[DFT (r2SCAN)] BaZnGa (P63/mmc, hexagonal), (11-20)-oriented surface, 8.7 Å thick film: surface energy = 0.72 J/m2